Calculated properties

the aqueous cleavage of the Si-O bond of SiF3-OSiH3 (a cluster model of SiO2) by HF with H3O⁺, 3 further explicit waters, etchant at 1 mol/L, its parts already together, associative path | r²SCAN-D4/SMD//B3LYP-D4 (remark: this method missed its lab check) | Gibbs energy of the product complex relative to the separated reactants (25 °C): 31.6 kJ/mol
reaction in water in which HO2⁻ retains its O–O bond while cleaving the Si–Ge bond of a Si(GeH3)(OH)2-GeH3 cluster used to model SiGe, plus 3 explicit H2O, etchant conc. 1 M, proceeding associatively | ωB97M-V/SMD//B3LYP-D4 (remark: this method missed its lab check) | Gibbs energy of the product complex relative to the separated reactants (25 °C): -90.0 kJ/mol
aqueous cleavage of the Al-N bond of Al(OH)2(H2O)-NHAl(OH)2(H2O) (a cluster model of AlN) by H2O2 (keeping its O-O bond), 3 additional explicit waters, etchant concentration 1 mol/L, via initial coordination of the entering group to the metal | LC-ωPBE-D3(BJ)/SMD//B3LYP-D4 (remark: this method missed its lab check; includes the metal's uptake of water; the metal may hold too few waters; forms with a further bridge, which can be much lower, were left out) | Gibbs energy of the product complex relative to the separated reactants (25 °C): -18.6 kJ/mol
the aqueous cleavage of the Y-O bond of YCl2(H2O)-OY(OH)2(H2O) (a cluster model of Y2O3) by HCl, 3 further explicit waters, etchant at 1 mol/L, its parts already together, a path on which the metal first binds the new group | LC-ωPBE-D3(BJ)/SMD//B3LYP-D4 (remark: this method missed its lab check; includes the metal's uptake of water; the metal may hold too few waters; forms with a further bridge, which can be much lower, were left out) | Gibbs energy of the product complex relative to the separated reactants (25 °C): -87.7 kJ/mol
Si-N cleavage reaction in silicon nitride wet etching by aqueous OH⁻ (model cluster Si(OH)3-NHSiH3), plus 3 explicit H2O, etchant conc. 1 M, proceeding associatively | PBE0-D3(BJ)/SMD//B3LYP-D4 (remark: this method missed its lab check) | Gibbs energy of the product complex relative to the separated reactants (25 °C): -37.0 kJ/mol
acidic hydrolysis of PH(O)(OCH2CH3)-OCH2CH3 at the P-O bond by H3O⁺ in aqueous solution, plus 3 explicit H2O, etchant conc. 1 M, proceeding associatively | PBE0-D3(BJ)/SMD//B3LYP-D4 (remark: this method missed its lab check; a structure keeps a stray imaginary mode; probably too high, as the hydronium must stay beside the bond) | Gibbs energy of the product complex relative to the separated reactants (25 °C): 8.1 kJ/mol
AcOOH oxidation in aqueous medium of the Ge–Si bond in a cluster mimicking SiGe beneath a native oxide film (Ge(OSiH3)2(SiH3)-SiH3), 3 extra explicit H2O, [etchant] = 1 M, multistep oxidation pathway | PBE0-D3(BJ)/SMD//B3LYP-D4 (remark: this method missed its lab check) | Gibbs energy of the product complex relative to the separated reactants (25 °C): -417.1 kJ/mol
the aqueous cleavage of the Si-N bond of Si(NH2)2F-NHSiH3 (a cluster model of silicon nitride) by acid hydrolysis with H3O⁺, no further explicit waters, etchant at 1 mol/L, associative path | PBE0-D3(BJ)/SMD//B3LYP-D4 (remark: this method missed its lab check; with so few waters the separated reactants lie too high, so the etchant seems too reactive) | Gibbs energy of the product complex relative to the separated reactants (25 °C): -94.2 kJ/mol
oxidation of the Ga–As bond in the GaAs cluster model Ga(OH)2(H2O)-AsH2 by H2O2 in aqueous solution, 3 extra explicit H2O, [etchant] = 1 M, multistep oxidation pathway | r²SCAN-D4/SMD//B3LYP-D4 (remark: this method missed its lab check; includes the metal's uptake of water; the metal may hold too few waters) | Gibbs energy of the product complex relative to the separated reactants (25 °C): -317.0 kJ/mol
HF attack on a B(OH)2-NHSiH3 cluster representing SiBN with B–N bond rupture in aqueous medium, plus 3 explicit H2O, etchant conc. 1 M, proceeding associatively | DLPNO-CCSD(T)/CBS//B3LYP-D4 plus ωB97M-V/SMD solvation (remark: this method missed its lab check) | Gibbs energy of the product complex relative to the separated reactants (25 °C): 0.8 kJ/mol
aqueous reaction Si(NH2)3-NHSiH3 + F⁻ (Si–N cleavage, SiN_x cluster model), plus 3 explicit H2O, etchant conc. 1 M, proceeding associatively | r²SCAN-D4/SMD//B3LYP-D4 (remark: this method missed its lab check) | Gibbs energy of the product complex relative to the separated reactants (25 °C): -1.4 kJ/mol
aqueous cleavage of the Si-O bond of Si(C2H5)(OH)2-OSiH3 (a cluster model of a low-k film or a silane's monolayer) by HF with H3O⁺, 1 M pre-complexed etchant, +3 explicit H2O, associative route | PBE0-D3(BJ)/SMD//B3LYP-D4 (remark: this method missed its lab check) | Gibbs energy of the product complex relative to the separated reactants (25 °C): 10.3 kJ/mol
Si–Si bond rupture in aqueous medium with OH⁻ as the etching species (silicon represented by the cluster SiH(SiH3)2–SiH3), plus 3 explicit H2O, etchant conc. 1 M, proceeding associatively | LC-ωPBE-D3(BJ)/SMD//B3LYP-D4 (remark: this method missed its lab check) | Gibbs energy of the product complex relative to the separated reactants (25 °C): -48.8 kJ/mol
aqueous HO2⁻ oxidation of the Ge–Si bond in SiGe below its native oxide (modeled by the cluster Ge(OSiH3)3-SiH3), 3 extra explicit H2O, [etchant] = 1 M, multistep oxidation pathway | ωB97M-V/C-PCM//B3LYP-D4 (remark: this method missed its lab check) | Gibbs energy of the product complex relative to the separated reactants (25 °C): -484.7 kJ/mol
Si–O bond cleavage in Si(OH)3-OSi(OH)3 (SiO2 cluster model) by HF with acetic acid in aqueous solution, 1 M pre-complexed etchant, +3 explicit H2O, associative route | r²SCAN-D4/SMD//B3LYP-D4 (remark: this method missed its lab check) | Gibbs energy of the product complex relative to the separated reactants (25 °C): -5.2 kJ/mol
the aqueous cleavage of the Ge-Ge bond of Ge(GeH3)2(OH)-GeH3 (a cluster model of germanium) by OH⁻, 3 further explicit waters, etchant at 1 mol/L, associative path | PBE0-D3(BJ)/SMD//B3LYP-D4 (remark: this method missed its lab check) | Gibbs energy of the product complex relative to the separated reactants (25 °C): 30.4 kJ/mol
HBr attack on an Al(OH)2(H2O)-SbH2 cluster representing AlSb with Al–Sb bond rupture in aqueous medium, 3 extra explicit H2O, [preassociated etchant] = 1 M, via initial coordination of the entering group to the metal | ωB97M-V/SMD//B3LYP-D4 (remark: this method missed its lab check; includes the metal's uptake of water; the metal may hold too few waters) | Gibbs energy of the product complex relative to the separated reactants (25 °C): -72.2 kJ/mol
the aqueous cleavage of the Sn-O bond of Sn(OH)3-OGa(OH)2(H2O) (a cluster model of an oxide of In, Ga, Zn or Sn, such as IGZO or ITO) by HCl, 3 further explicit waters, etchant at 1 mol/L, its parts already together, a path on which the metal first binds the new group | PBE0-D3(BJ)/SMD//B3LYP-D4 (remark: this method missed its lab check; includes the metal's uptake of water; the metal may hold too few waters; forms with a further bridge, which can be much lower, were left out) | Gibbs energy of the product complex relative to the separated reactants (25 °C): -73.5 kJ/mol
NH3-aided breaking of the Si-Si bond by H2O under aqueous conditions in silicon modeled as the cluster Si(OH)3-SiH3, plus 3 explicit H2O, etchant conc. 1 M, proceeding associatively | ωB97M-V/SMD//B3LYP-D4 (remark: this method missed its lab check) | Gibbs energy of the product complex relative to the separated reactants (25 °C): -93.0 kJ/mol
the aqueous cleavage of the B-O bond of B(OH)2-OSi(OH)3 (a cluster model of borosilicate glass) by HF with H3PO4, 3 further explicit waters, etchant at 1 mol/L, its parts already together, associative path | ωB97M-V/SMD//B3LYP-D4 (remark: this method missed its lab check) | Gibbs energy of the product complex relative to the separated reactants (25 °C): 21.2 kJ/mol
HF2⁻-mediated V–O bond scission in the V2O5 model cluster VO(OH)2-OVO(OH)2 in water, 3 additional explicit waters, etchant concentration 1 mol/L, via initial coordination of the entering group to the metal | r²SCAN-D4/SMD//B3LYP-D4 (remark: this method missed its lab check; includes the metal's uptake of water; the metal may hold too few waters; forms with a further bridge, which can be much lower, were left out) | Gibbs energy of the product complex relative to the separated reactants (25 °C): -12.0 kJ/mol
HBr attack on an InCl2(H2O)-AsH2 cluster representing InAs with In–As bond rupture in aqueous medium, 3 extra explicit H2O, [preassociated etchant] = 1 M, via initial coordination of the entering group to the metal | LC-ωPBE-D3(BJ)/SMD//B3LYP-D4 (remark: this method missed its lab check; includes the metal's uptake of water; the metal may hold too few waters) | Gibbs energy of the product complex relative to the separated reactants (25 °C): -14.6 kJ/mol
HF2⁻-mediated Zr–O bond scission in the ZrO2 model cluster Zr(OH)2F-OZr(OH)3 in water, 3 additional explicit waters, etchant concentration 1 mol/L, via initial coordination of the entering group to the metal | r²SCAN-D4/SMD//B3LYP-D4 (remark: this method missed its lab check; includes the metal's uptake of water; the metal may hold too few waters; forms with a further bridge, which can be much lower, were left out) | Gibbs energy of the product complex relative to the separated reactants (25 °C): -138.2 kJ/mol
the aqueous cleavage of the Si-Si bond of Si(SiH3)(SnH3)(OH)-SiH3 (a cluster model of SiGeSn) by F⁻, 3 further explicit waters, etchant at 1 mol/L, associative path | r²SCAN-D4/SMD//B3LYP-D4 (remark: this method missed its lab check) | Gibbs energy of the product complex relative to the separated reactants (25 °C): -50.1 kJ/mol